Computed values

* In₃GaN₄ (I4̄2m), In-site Sn (Sn_{In}) (site 2 of 2), 8.33% Sn-doped: DFT (r2SCAN) cell length a 4.876 Å, c lattice constant 9.757 Å, ⟨dNN⟩ (dopant site, 4-fold coordination) 2.119 Å, relative change in mean atomic volume 0.474 %
* TiNiCu₂ (P4/nmm): DFT (r2SCAN) cell length a 3.075 Å, c lattice constant 10.51 Å, ρ_calc 7.813 g/cm^3, average nearest-neighbor distance 2.486 Å, separation of the closest pair of atoms 2.476 Å
* RhCo₅Ni₂ (Pmmn): DFT-PBEsol cell length a 4.029 Å, lattice constant b 10.02 Å, c lattice constant 4.316 Å, ρ_calc 9.819 g/cm^3, average nearest-neighbor distance 2.447 Å, separation of the closest pair of atoms 2.429 Å
* NiAs-type PtSn, Sn-site Cr (Cr_{Sn}), substituted fraction x = 1/16: DFT (r2SCAN) cell length a 4.123 Å, c lattice constant 5.478 Å, ⟨dNN⟩ (dopant site, 6-fold coordination) 2.751 Å, relative change in mean atomic volume -0.574 %